Computed values

Formula & Space group & Case & Theory & Remark & Result & experiment \\
\hline
amorphous HfO$_{2}$ film surface carrying 6.7 fluorine atoms per nm² & - & reaction Hf(HCOO)* + F* + HCOOH(g) → Hf(HCOO)2* + HF(g) at a top Hf atom (originally bonded to 5 F and 1 O), surface unit cell of 1.19 nm² & rev-vdW-DF2//r2SCAN+rVV10 & not checked against measurements; one patch of a glass that a learned potential made; the surface is metastable, as it has a lower form & reaction energy of ligand uptake -0.48 eV & - \\
CH$_{3}$C adsorbed on Al-terminated θ-CuAl$_{2}$(001) & - & 1.46 nm² surface supercell & RPBE//rev-vdW-DF2 & not checked against measurements; the surface itself rearranges & adlayer formation energy per adsorbate at 5.5/nm², with gaseous CH$_{4}$ and H$_{2}$ as reference states 1.97 eV; adlayer formation energy per adsorbate at 6.8/nm², with gaseous CH$_{4}$ and H$_{2}$ as reference states 2.35 eV; adlayer formation energy per adsorbate at 8.2/nm², with gaseous CH$_{4}$ and H$_{2}$ as reference states 2.61 eV; adlayer formation energy per adsorbate at 8.9/nm², with gaseous CH$_{4}$ and H$_{2}$ as reference states 2.86 eV; adlayer formation energy per adsorbate at 9.6/nm², with gaseous CH$_{4}$ and H$_{2}$ as reference states 3.08 eV; adlayer formation energy per adsorbate at 10.9/nm², with gaseous CH$_{4}$ and H$_{2}$ as reference states 3.43 eV & - \\
Ru(acac)2(CO)2 adsorbed on Ru(0001) precovered with 13.2 Al per nm² & - & 1.59 nm² cell, acac: acetylacetonate & rev-vdW-DF2 & the surface itself rearranges; the search may have missed a lower arrangement of the layer & smallest bond length between C of the adsorbate and Al of the surface 2.04 Å; smallest bond length between O of the adsorbate and Al of the surface 1.81 Å; longest carbon-carbon bond length in the adsorbate 1.53 Å; longest ruthenium-oxygen bond length in the adsorbate 2.20 Å; longest carbon-oxygen bond length in the adsorbate 1.46 Å; longest ruthenium-carbon bond length in the adsorbate 1.91 Å & - \\
alpha-alumina & - & Pb incorporated on the Al sublattice, charge state +1 & DFT (r2SCAN) & - & d_Pb–O (3 nearest O) 2.03 Å; Pb–O bond-stretching stiffness for each of the 3 O atoms closest to Pb 16.5 eV/Å²; distance from Pb to each of its 4th through 6th closest O neighbors 2.19 Å; Pb–O stretching force constant for the 4th to 6th nearest O atoms 6.8 eV/Å² & - \\
W & Im-3m & free-standing 0.62 nm diameter [100] nanowire, 6 atoms per repeat & DFT (r2SCAN) & - & average change in bond distances from the unrelaxed bulk cut to the optimized geometry -4.2 %; maximum wire width measured from nucleus to nucleus 4.7 Å & - \\
an isolated pair of neutral P and Pd atoms & - & lowest electronic state found, relative to the separate atoms & scalar-relativistic LDA & not checked against measurements & interatomic potential at 2 Å -3.377 eV & - \\
a regular Ga-O bond near the interface of amorphous HfO2 on amorphous InGaZnO4 & - & 1.4 Å into the amorphous InGaZnO4 from interface 1, total charge 0, reaction: among the atoms of Ga-O + H2, a step that breaks Ga-H, Ga-H and O-H and forms Ga-H, Ga-H and O-H & DFT (r2SCAN) & one path at one site in one model; a more direct path may be much lower; not checked against measurements & transition-state energy relative to the isolated neutral site and gas-phase H$_{2}$ 1.88 eV & - \\
amorphous InGaZnO$_{4}$ & - & 13 O atoms (those within 4 Å of the defect) at an O vacancy (charge +2; the missing O was bonded to 2 In and 1 Ga; nearest metals Ga at 2.4 Å, In at 2.5 Å, In at 2.5 Å, Ga at 3.0 Å and Zn at 3.1 Å) & DFT (r2SCAN) & not checked against measurements; a learned potential made the glass; without the cell's charged background, about 0.2 eV higher per unit of positive charge & average initial-state O 1s BE shift vs. the same atoms in the defect-free cell 0.26 eV & - \\
amorphous In-Ga mixed oxide with a molar In-to-Ga ratio of 3:1 & - & O atom (bonded to 2 In and 1 Ga; to 3 In and 1 Ga without the defect; 2.48 Å from the defect) at an O vacancy (charge +2; the missing O was bonded to 4 In; nearest metals In at 2.0 Å, In at 2.2 Å, In at 2.3 Å, In at 3.0 Å and Ga at 3.2 Å) & DFT (r2SCAN) & not checked against measurements; a learned potential made the glass; without the cell's charged background, about 0.2 eV higher per unit of positive charge; with the core hole its sign may differ & initial-state O 1s core-level binding energy shift relative to the O average in the defect-free film -0.11 eV; O 1s binding energy shift in the initial-state approximation, relative to the same atom without the defect 0.17 eV & - \\
clean TiN(100) & - & reaction RuO4 → RuO3* + O* at a full inhibitor layer of benzenethiol (bound by PhSH → C6H5S* + ½ H2; 2.8 per nm²), less one molecule per cell,, 1.78 nm² surface unit cell & rev-vdW-DF2//r2SCAN+rVV10 & not checked against measurements; from a constrained structure, not a true saddle; the inhibitors move aside, over an unknown barrier & TS energy relative to separated reactants -6.21 eV; inhibitor-induced shift in transition-state energy (inhibited minus uninhibited surface, each at its best site) -0.59 eV & - \\
InP & F-43m & in shear on (110) along [001], other stresses relaxed & DFT (r2SCAN) & - & shear stress (true) at 21% applied shear strain 9.52 GPa; shear stress (true) at 24.5% applied shear strain 10.9 GPa; shear stress (true) at 26.2% applied shear strain 11.4 GPa; shear stress (true) at 27.1% applied shear strain 11.6 GPa; shear stress (true) at 28% applied shear strain 11.4 GPa & - \\
the aqueous cleavage of the Si-C bond of Si(OH)3-CH(SiH3)2 (a cluster model of SiC or SiCO) by water & - & 3 further explicit waters, in pure water, associative path & B3LYP-D4/C-PCM & this method missed its lab check & ΔG(lower → upper point) at T = 25 °C using the barrier-determining pair from ωB97M-V 165.5 kJ/mol & - \\
cubic carbon & Fd$\bar{3}$m & substitutional Ge, charge 0, atom: C with 3 C at 1.51 Å and 1 Ge at 1.77 Å, 1.8 Å from the defect & PBEsol ΔSCF on r2SCAN geometries & such values missed their lab check; r2SCAN's shift here is over 25% off that measured for like bonds & E$_{B}$(C 1s) − E$_{B}$(C 1s, perfect crystal) -1.03 eV & - \\
gallium arsenide & - & Ga vacancy complexed with N incorporated on the As sublattice, charge -1, spin 1, about Cs symmetry, nucleus: Ga with 4 As at 2.46 to 2.49 Å, 4.5 Å from the atom with the most spin, mean of 2 alike & hybrid DFT (HSE06) & - & ∫(ρ↑ − ρ↓) dV over the atom's Voronoi cell 0.036 electrons; integrated s spin density inside the atomic PAW sphere 0.002 electrons; p-projected spin magnetization within the atom's PAW sphere 0.021 electrons; d-orbital spin population in the atom's PAW sphere 0.005 electrons & - \\
amorphous In-Ga mixed oxide with a molar In-to-Ga ratio of 2:1 & - & Ga atom (neighbours O at 1.77, 1.83, 1.87 and 1.91 Å; nearest metal In at 2.65 Å; 2.71 Å from the defect) at an O vacancy (charge +2; the missing O was bonded to 2 In and 2 Ga; nearest metals Ga at 2.2 Å, In at 2.6 Å, In at 2.7 Å, Ga at 2.7 Å and Ga at 3.4 Å) & DFT (r2SCAN) & such values missed their lab check; a learned potential made the glass & gallium-71 quadrupolar coupling C_Q -26.6 MHz; asymmetry parameter η of the electric field gradient tensor 0.47 & - \\
interstitial H near the interface of monoclinic HfO2(001) on amorphous SiO2 & - & 3.2 Å into the amorphous SiO2 from interface 2, bonded to 1 O at charge +1, bonded to 1 Si at charge -1 & DFT (r2SCAN) & one site in one model; shallow levels aren't counted; its depth differs with its charge & stable charge state with the Fermi level at the VBM of monoclinic HfO$_{2}$ 1 e; lowest-formation-energy charge state for E$_{F}$ at the conduction band edge of m-HfO$_{2}$ -1 e & - \\
Si–N bond-breaking reaction of SiF$_{3}$-N(SiH$_{3}$)$_{2}$ (a cluster representing silicon nitride) with HF and acetic acid in water & - & reactants plus 3 explicit H2O, preformed etchant complex conc. 1 M, associative mechanism & PBE0-D3(BJ)/SMD//B3LYP-D4 & this method missed its lab check; ωB97M-V's Si-N barriers are far below those from measured etch rates & Gibbs energy of activation at 25 °C taken as the largest increase from the reactants or any preceding minimum on or off the reaction path 34.1 kJ/mol; log10(k$_{Eyring}$/s⁻¹) per bond at 25 °C with 1 mol/L pre-associated etchant 6.8 & - \\
gas-phase dissociative electron attachment e⁻ + Al(MeCp)Me → AlMe + MeCp⁻ & - & - & B2GP-PLYP-D3(BJ)//ωB97X-D3(BJ) & not checked against measurements & 0 K thermochemical threshold energy 0.30 eV & - \\
the gas-phase dissociation N2F2 → NF + NF & - & parent molecule: difluorodiazene & PBE0-D3(BJ)//ωB97X-D3(BJ) & not checked against measurements & D_0 3.74 eV & - \\
reaction 2 CoH(PF3)4(g) + 9 Al(CH3)3(g) + 7/2 H2(g) → Co2Al9(s) + 8 PF3(g) + 18 CH3(g) + 9 CH4(g) & - & - & r2SCAN+rVV10//rev-vdW-DF2 & this method missed its lab check, putting depositions too far uphill & electronic reaction energy ΔE$_{r}$ 25.18 eV; free energy change of the reaction at 200 °C, 1 bar of each gas 11.29 eV; free energy change of the reaction at 300 °C, 1 bar of each gas 8.67 eV; free energy change of the reaction at 400 °C, 1 bar of each gas 6.11 eV & - \\
wurtzite Al$_{0.67}$Sc$_{0.33}$N(0001) film sandwiched between Ti-terminated TiN(111) electrodes under short-circuit conditions & - & single-domain ordered alloy film of 16 cation planes, less abundant cation in zigzag chains, atomically sharp contacts to rock-salt TiN strained to the film, first plane at the interface P points away from & r2SCAN+rVV10 & not checked against measurements; the electrode is strained by up to 5.6% & mean QTAIM charge of the cations in cation plane 13 2.23 e; mean QTAIM charge of the cations in cation plane 14 2.23 e; mean QTAIM charge of the cations in cation plane 15 2.23 e; mean QTAIM charge of the cations in cation plane 16 1.75 e & - \\
amorphous oxide with a metal composition of In:Ga:Zn = 5:1:3 & - & O atom (bonded to 2 In and 2 Zn at 1.98 to 2.17 Å) (the higher in coupling of 2 such), melt-quench model no. 1, without defects & HSE06 on r2SCAN geometries & such values missed their lab check; a learned potential made the glass & C_Q (e²qQ/h) of ¹⁷O 2.22 MHz & - \\
Cu(111)/w-AlN(0001)/Cu(111) capacitor in short circuit & - & 8 cation layers thick, fcc Cu strained to match the film, abrupt interfaces, single domain & PBEsol on r2SCAN+rVV10 geometries & the same calculation in r2SCAN+rVV10 missed its lab check; includes any change in the interface's bonding & switching-induced shift of the electron injection barrier (P away from minus toward the electrode) 0.37 eV & - \\
slab of Ge(111) whose top-layer atoms are each capped with one H & - & etch step (*Ge)GeF3 + HF(g) → *GeH + GeF4(g) (HF breaking the last Ge-Ge back bond; once the site has reacted with 2 HF), 1.25 nm² supercell & r2SCAN+rVV10 & not checked against measurements; a better way to the gas may need less; may include the relief of strain in an etched pit; other bonds change too; the product probably lies well above its usual form & desorption energy E$_{des}$ of the volatile product 0.35 eV & - \\
second transition state in the aqueous cleavage of the Si-N bond of Si(NHSiH3)F2-NHSiH3 (a cluster model of silicon nitride) by F⁻ & - & 3 further explicit waters, etchant at 1 mol/L, associative path; at this point: 2 H transfers & ωB97M-V/SMD//B3LYP-D4 & - & Si–N(leaving group) Wiberg bond index 0.58; IAO-derived charge of the silicon center 1.88 e; IAO charge q(N) of the leaving atom -1.05 e & - \\
H interstitial in a TaN(001)/amorphous HfO$_{2}$/TaN(001) stack & - & located in the electrode at a distance of 3.2 Å from interface #1, areal concentration 8.0×10¹³ cm⁻² & DFT-PBEsol & one site in one model; includes a wider rearrangement of the stack; only its sign was checked against measurements & electron barrier shift (positive for an increase in effective work function) -0.02 eV & - \\
clean (100) facet of the cubic polymorph of TaN (distorted structure) & - & Si atom (in H4NSi2; bonded to H and N, and to 2 N of the surface) of reacted trisilylamine (split into SiH2 (on N and Ta), 3 × H (on Ta) and H4NSi2 (on N and Ta)), surface concentration Γ = 0.65 nm⁻² & RPBE ΔSCF on r2SCAN+rVV10 geometries & not checked against measurements; the thin slab distorts; the surface is metastable, as it has a lower form; the slab is probably too thin, so it may be 0.4 eV off; other products may be lower & Si 2p3/2 XPS chemical shift vs. Si bonded to 3 H and N in the free SiH$_{3}$(NSi$_{2}$H$_{6}$) molecule, corrected by adding the work function of the surface without the adsorbate -2.63 eV & - \\
O-precovered Ir(111) (5.8 × 10¹⁴ O cm⁻²): O$_{2}$* → 2 O* & - & 1.03 nm² surface supercell & optB88-vdW//rev-vdW-DF2 & the same calculation in rev-vdW-DF2 missed its lab check on clean surfaces' barriers; any barrier to entering the layer is left out & apparent activation energy relative to the gas-phase reactant -1.16 eV & - \\
rhombohedral cobalt trifluoride & R$\bar{3}$c & - & r2SCAN+rVV10//rev-vdW-DF2 & not checked against measurements; open d shells are described poorly without a U & ΔH$_{f}$ -2.2 eV/atom & CoF3 (trigonal, R-3c): formation enthalpy -779 kJ/mol \\
the gas-phase reaction SiMeCl3 + HF → SiMeFCl2 + HCl & - & - & PBE0-D3(BJ) & not checked against measurements; the barrier from the reactants' complex may be much higher & enthalpy of activation at 298 K (one step, relative to separated reactants) 112.2 kJ/mol; single-step activation entropy from isolated reactants at T = 298 K, p = 1 bar -137 J/(mol K) & - \\
monoclinic zirconia & P2$_{1}$/c & native Zr interstitial, charge +1, spin 1/2, about C1 symmetry, nucleus: Zr with 7 O at 2.13 to 2.29 Å and 1 Zr at 2.76 Å, 2.76 Å from the atom with the most spin & hybrid DFT (HSE06) & - & ∫(ρ↑ − ρ↓) dV over the atom's Voronoi cell 0.295 electrons; integrated s spin density inside the atomic PAW sphere 0.025 electrons; p-projected spin magnetization within the atom's PAW sphere 0.005 electrons; d-orbital spin population in the atom's PAW sphere 0.193 electrons; atomic f spin population ρ$_{f}$ (PAW sphere) 0.001 electrons & - \\
bare Cu(111) & - & reaction OctPO3H2 → C8H18O3P* + H* (by O-H scission; OctPO3H2 = octylphosphonic acid), 1.48 nm² cell & r2SCAN+rVV10 & this method missed its lab check on barriers; crowded by its periodic images & ΔE‡ (from the adsorbed state) 0.64 eV; TS energy relative to separated reactants -1.22 eV & - \\